* Mg3B7O13F (R3c): r2SCAN (remark: signs depend on the cell's orientation) second-order NLO tensor element d33 -0.83 pm/V, second-order NLO tensor element d22 -0.32 pm/V, second-order NLO tensor element d31 0.30 pm/V
* Cd3ZnTe4 (I-42m): r2SCAN (remark: signs depend on the cell's orientation) second-order NLO tensor element d14 -65.0 pm/V
* CoAl3O6 (R3): r2SCAN (remark: signs depend on the cell's orientation) second-order NLO tensor element d33 9.44 pm/V, second-order NLO tensor element d22 -4.03 pm/V, second-order NLO tensor element d11 3.12 pm/V, second-order NLO tensor element d31 0.11 pm/V
* Na2PtS2 (Cmc21): r2SCAN (remark: signs depend on the cell's orientation) second-order NLO tensor element d31 21.0 pm/V, second-order NLO tensor element d33 6.71 pm/V, second-order NLO tensor element d32 0.26 pm/V
* Ga4AsP3 (P-43m): r2SCAN (remark: signs depend on the cell's orientation) second-order NLO tensor element d14 -51.9 pm/V
* MgZnSe2 (Cm): r2SCAN (remark: signs depend on the cell's orientation) second-order NLO tensor element d11 10.5 pm/V, second-order NLO tensor element d32 -8.71 pm/V, second-order NLO tensor element d13 -5.95 pm/V, second-order NLO tensor element d12 -4.73 pm/V, second-order NLO tensor element d31 3.98 pm/V, second-order NLO tensor element d33 3.58 pm/V
* BaCaCdSb2 (Cmc21): r2SCAN (remark: signs depend on the cell's orientation) second-order NLO tensor element d31 -24.2 pm/V, second-order NLO tensor element d32 -5.64 pm/V, second-order NLO tensor element d33 5.50 pm/V
* YInSe2 (R3m): r2SCAN (remark: signs depend on the cell's orientation) second-order NLO tensor element d22 24.8 pm/V, second-order NLO tensor element d33 -18.3 pm/V, second-order NLO tensor element d31 9.68 pm/V
* BeCdSi2P4 (I-4): r2SCAN (remark: signs depend on the cell's orientation) second-order NLO tensor element d14 -50.6 pm/V, second-order NLO tensor element d31 -3.01 pm/V
* Ta3Sb(PO4)6 (R3): r2SCAN (remark: signs depend on the cell's orientation) second-order NLO tensor element d33 1.75 pm/V, second-order NLO tensor element d22 -1.64 pm/V, second-order NLO tensor element d31 -0.94 pm/V, second-order NLO tensor element d11 -0.48 pm/V
* Mg2Ti3O8 (P63mc): r2SCAN (remark: signs depend on the cell's orientation) second-order NLO tensor element d31 -2.17 pm/V, second-order NLO tensor element d33 0.65 pm/V
* NaSrAs (P-62m): r2SCAN (remark: signs depend on the cell's orientation) second-order NLO tensor element d11 18.5 pm/V
* GaSe2 (P1): r2SCAN (remark: signs depend on the cell's orientation) second-order NLO tensor element d31 54.2 pm/V, second-order NLO tensor element d13 -35.6 pm/V, second-order NLO tensor element d16 -32.7 pm/V, second-order NLO tensor element d33 20.9 pm/V
* wurtz-stannite Li2CdGeO4: r2SCAN (remark: signs depend on the cell's orientation) second-order NLO tensor element d33 1.71 pm/V, second-order NLO tensor element d32 -0.38 pm/V, second-order NLO tensor element d31 0.16 pm/V
* K2CaZr(C2O4)4·8H2O (I-4): r2SCAN (remark: signs depend on the cell's orientation) second-order NLO tensor element d31 0.46 pm/V, second-order NLO tensor element d14 0.07 pm/V
* half-Heusler TiIrAs (F-43m): r2SCAN (remark: signs depend on the cell's orientation) second-order NLO tensor element d14 -182 pm/V